Simulation summary

* CrB-type GeY: PBEsol+D3(BJ) E_form -1.06 eV per atom
* calcium bismuth oxide (CaBi2O4) [Fdd2], (010)-oriented surface, d_slab = 14.9 Å: HSE06 EA 2.29 eV
* Sr4TiCoO8 [Cmmm]: SOGGA magnetic moment 0.07 μB per atom
* W3MoS5Te3 [P3m1], Sc substituting for W (site 1 of 3), 1 in 9: optB88-vdW (remark: doubtful: the moment doesn't fit the electron count, so bands are partly filled on this k-mesh) net magnetic moment of the simulation cell (spin only) 0.855 Bohr magnetons, largest single-site spin moment (m_max) 0.176 Bohr magnetons
* Rb2MnSe2 [Ibam], Fe substituting for Mn, 1 in 6: BEEF-vdW (remark: not the ground state) net magnetic moment of the simulation cell (spin only) 29 Bohr magnetons, largest single-site spin moment (m_max) 4.267 Bohr magnetons
* tantalum selenide (TaSe2) [C2/m]: HSE06+D3(BJ) calculated band gap Eg 0.00 eV; vs measured: TaSe2 (2H, P63/mmc): band gap = 0 eV (a metal, no gap)
* FePt2 intermetallic [I4_1/amd], (001)-oriented surface, d_slab = 23.0 Å: HSE06 (remark: doubtful: it includes the strain energy of another functional's geometry) surface energy γ 2.11 J m⁻²
* Fe2CuAl3 intermetallic [P4/mmm]: PBEsol+DMFT maximum dynamically screened moment of a d shell in the paramagnetic state 0.348 Bohr magnetons, largest instantaneous d-shell magnetic moment 1.641 Bohr magnetons, effective mass enhancement 1.456
* Ca3Sn5 [Cmcm]: SevenNet-0 (machine-learned potential) cell volume per atom 28.5 A^3/atom
* MgLaAgIn intermetallic [F-43m], Cd-on-In substitution (Cd_In), substituted fraction x = 1/8: HSE06 substitution energy E_sub 0.19 eV
* lanthanum palladium oxide (La2PdO2) [I4/mmm], (100)-oriented surface, d_slab = 9.9 Å: r²SCAN work function Φ 2.64 eV
* Ni4Al intermetallic [Imma]: PBEsol+SOC near-Fermi-level density of states (DOS, window half-width ≈ 0.2 eV) 1.094 states/eV per atom, largest single-site spin moment (m_max) 0.158 Bohr magnetons, maximum absolute m_orb over all atomic sites 0.011 Bohr magnetons
* ordered Cd0.5Zn0.5S(110) slab [Pmn2_1], d_slab = 3.4 Å: PBEsol surface energy γ 0.32 J m⁻²
* scandium copper gallium silicide (ScCu5Ga6Si) [P1], two solute atoms far from each other: HSEsol (remark: doubtful: it includes the strain energy of another functional's geometry) defect pairing energy (negative when pairing is favourable) -0.003 eV
* indium aluminum arsenide (In3Al4As7) [Cm], neutral missing As atom (v_As) (site 4 of 7), vs. pure elements, 42 atoms/cell: PBEsol formation energy 3.36 eV
* ordered Sb2Se1.5Te1.5 [Immm]: HISS calculated band gap Eg 0.00 eV; vs measured: Sb2Se1.5Te1.5 (alloy): optical gap = 0.09 eV (optical properties)
* P2Pd8Sb [C2/m]: SCAN near-Fermi-level density of states (DOS, window half-width ≈ 0.4 eV) 0.369 states/eV per atom
* AtPZn2 [I-42d]: PET-MAD-S 1.6 (machine-learned potential) (remark: without LO-TO splitting) ω_max(Γ) 390 1/cm
* Ca4MgAg [P4/mmm]: HSE06 E_form -0.11 eV per atom
* yttrium indium gallium nitride (YIn6GaN8) [P-42m], Hg-on-In substitution (Hg_In) (site 3 of 3), substituted fraction x = 1/12: r²SCAN a 5.017 Å, c lattice constant 9.786 Å, doped-site bond distance d_avg, averaged over the 4 nearest neighbours 2.277 Å, relative change in volume per atom 0.572 %
* lanthanum zinc rhodium germanide (LaZnRhGe2) [I-4m2], neutral missing Rh atom (v_Rh), vs. pure elements, 25 atoms/cell: r²SCAN+SOC (remark: doubtful: it includes the strain energy of another functional's geometry) formation energy 1.23 eV
* ordered In0.875Al0.125 [Fm-3m], Tl-on-In substitution (Tl_In) (next to 12 In), substituted fraction x = 1/28: HSE12s (remark: doubtful) near-Fermi-level density of states (DOS, window half-width ≈ 0.4 eV) 0.537 states/eV per atom
* ZrPo [P63/mmc], (10-10) surface, 9.8 Å film: HSE06 calculated band gap Eg 0.00 eV
* magnesium lead tin selenide (MgPb2SnSe4) [C2/m]: r²SCAN+rVV10 E_form -0.78 eV per atom
* titanium chromium nitride (Ti5CrN6) [C2/m], (010)-oriented surface, d_slab = 4.4 Å: PBEsol (remark: not the ground state) near-Fermi-level density of states (DOS, window half-width ≈ 0.2 eV) 0.663 states/eV per atom, spin polarization P close to the Fermi level 26.02 %, largest single-site spin moment (m_max) 1.476 Bohr magnetons
* titanium tin selenide (TiSnSe4) [P2/c], nanosheet, 2L: r²SCAN+D3(BJ) ionization potential (IP) 6.07 eV
* bismuth selenide (BiSe2) [C2/m], nanosheet, layer number N = 1: LDA ionization potential (IP) 5.57 eV
* WRh3 intermetallic [P6_3/mmc], Ir-on-Rh substitution (Ir_Rh), substituted fraction x = 1/18: LDA (remark: doubtful: it includes the strain energy of another functional's geometry) substitution energy E_sub -0.13 eV
* BaAg2Zn2 intermetallic [I4/mmm], (100)-oriented surface, d_slab = 9.4 Å: HSE06 calculated band gap Eg 0.00 eV
* NiAgCu2 intermetallic [R3m], (11-20)-oriented surface, d_slab = 3.9 Å: PBEsol near-Fermi-level density of states (DOS, window half-width ≈ 0.2 eV) 0.633 states/eV per atom, largest single-site spin moment (m_max) 0.627 Bohr magnetons
* tantalum vanadium silicide (Ta2VSi2) [P4/mbm], (100)-oriented surface, d_slab = 9.7 Å: r²SCAN near-Fermi-level density of states (DOS, window half-width ≈ 0.2 eV) 0.678 states/eV per atom
* Al4C5ClTa2Ti8 [R3m], middle pair: HSE06 near-Fermi-level density of states (DOS, window half-width ≈ 0.4 eV) 0.324 states/eV per atom